r²SCAN run on PrLuO3 (space group Pnma) finished: theoretical density = 8.37 g/cc, energy above the lowest-energy combination of other phases = -2 meV atom⁻¹
r2SCAN+rVV10 run on NaLiBa₄O₂ (sodium lithium barium oxide) (space group I422) finished: theoretical density = 3.01 g/cc, energy above the lowest-energy combination of other phases = 43 meV atom⁻¹, cohesive energy E_c = 3.57 eV atom⁻¹, DOS at E_F = 0.68 per eV per atom
r²SCAN run on intermetallic Th₃PdBe₂Al₃ (space group P6̄2m) finished: theoretical density = 8.14 g/cc, cohesive energy E_c = 4.90 eV atom⁻¹, DOS at E_F = 0.496 per eV per atom
r²SCAN run on aluminum thiophosphate (AlPS₄) (space group P4̄2c) finished: theoretical density = 2.01 g/cc, energy above the lowest-energy combination of other phases = -28 meV atom⁻¹, cohesive energy E_c = 3.83 eV atom⁻¹
r2SCAN+rVV10 run on CsSnBrCl₂ (space group P2₁/c) finished: theoretical density = 3.82 g/cc, energy above the lowest-energy combination of other phases = 1 meV atom⁻¹, cohesive energy E_c = 3.27 eV atom⁻¹
r²SCAN run on γ-tin nitride finished: theoretical density = 7.42 g/cc, energy above the lowest-energy combination of other phases = 89 meV atom⁻¹, cohesive energy E_c = 4.05 eV atom⁻¹; vs expt.: density 7.42 g/cm³ (γ, spinel)
r²SCAN run on ThCr2Si2-type LaPd₂As₂ finished: theoretical density = 8.48 g/cc, DOS at E_F = 0.296 per eV per atom
r²SCAN run on CsRh₃S₆ (cesium rhodium sulfide) (space group P3̄1m) finished: theoretical density = 3.98 g/cc, energy above the lowest-energy combination of other phases = 59 meV atom⁻¹, cohesive energy E_c = 4.13 eV atom⁻¹, DOS at E_F = 0.88 per eV per atom
r2SCAN+D4 run on Hg₂SCN (space group C2/m) finished: theoretical density = 7.02 g/cc
r²SCAN run on stannous fluoride (SnF₂) (space group Pbcn) finished: theoretical density = 4.96 g/cc, cohesive energy E_c = 4.08 eV atom⁻¹; vs expt.: SnF2 (C2/c): density 4.85 g/cm³ (293 K), cohesive energy 3.81 eV per atom (heats of formation)
PBEsol run on BaMgTl3 (space group I-4m2) finished: theoretical density = 8.45 g/cc, DOS at E_F = 0.35 per eV per atom
r2SCAN+rVV10 run on lithium cobalt oxide (LiCoO₂) (space group Fd3̄m) finished: theoretical density = 5.19 g/cc, energy above the lowest-energy combination of other phases = -53 meV atom⁻¹, cohesive energy E_c = 4.87 eV atom⁻¹; vs expt.: LiCoO2 (layered, R-3m): density 5.1 g/cm³ (theoretical density)
r²SCAN run on Cu2HgGeS4 (space group I-4) finished: theoretical density = 5.50 g/cc, cohesive energy E_c = 3.34 eV atom⁻¹; vs expt.: Cu2HgGeS4 (stannite, I-42m): density 5.53 g/cm³ (300 K, X-ray)
LDA run on intermetallic CsKAu (space group Pnma) finished: theoretical density = 5.48 g/cc, DOS at E_F = 0.65 per eV per atom
r2SCAN+rVV10 run on calcium metagermanate wollastonite (space group P1̄) finished: theoretical density = 3.73 g/cc, energy above the lowest-energy combination of other phases = 33 meV atom⁻¹, cohesive energy E_c = 5.53 eV atom⁻¹; vs expt.: density 3.75 g/cm³ (wollastonite type)
r²SCAN run on 15R-ZnS (space group R3m) finished: theoretical density = 4.13 g/cc, energy above the lowest-energy combination of other phases = -598 meV atom⁻¹, cohesive energy E_c = 3.19 eV atom⁻¹; vs expt.: ZnS (phase not stated): cohesive energy 602 kJ/mol (heats of formation); ZnS (wurtzite, P63mc): density 4.088 g/cm³
r²SCAN run on intermetallic PdHgCd₂ (space group Fm3̄m) finished: theoretical density = 11.67 g/cc, cohesive energy E_c = 1.84 eV atom⁻¹, DOS at E_F = 0.279 per eV per atom
r²SCAN run on TiBH (space group R3̄m) finished: theoretical density = 4.23 g/cc, energy above the lowest-energy combination of other phases = 13 meV atom⁻¹, cohesive energy E_c = 5.22 eV atom⁻¹, DOS at E_F = 0.17 per eV per atom
r²SCAN run on Ca3GaN3 (space group Imm2) finished: theoretical density = 3.36 g/cc, cohesive energy E_c = 4.29 eV atom⁻¹
r²SCAN run on lead tellurite (PbTeO₃) (space group P4₁) finished: theoretical density = 7.37 g/cc, energy above the lowest-energy combination of other phases = -10 meV atom⁻¹; vs expt.: PbTeO3 (plumbotellurite, α, orthorhombic): density 7.2 g/cm³
r2SCAN+rVV10 run on nevskite (bismuth monoselenide) finished: theoretical density = 7.96 g/cc, energy above the lowest-energy combination of other phases = 5 meV atom⁻¹, cohesive energy E_c = 2.98 eV atom⁻¹, DOS at E_F = 0.06 per eV per atom; vs expt.: density 7.98 g/cm³
optB86b-vdW run on Hf₂Zr₂B₂Cl₃ (space group R3m) finished: theoretical density = 6.90 g/cc, DOS at E_F = 0.39 per eV per atom
r²SCAN run on KHf4CN4 (space group R-3m) finished: theoretical density = 10.39 g/cc, cohesive energy E_c = 6.89 eV atom⁻¹, DOS at E_F = 0.09 per eV per atom
r²SCAN run on Ca₃Hg₄Te (calcium mercury telluride) (space group R3̄m) finished: theoretical density = 7.87 g/cc, energy above the lowest-energy combination of other phases = 49 meV atom⁻¹, cohesive energy E_c = 2.12 eV atom⁻¹, DOS at E_F = 0.31 per eV per atom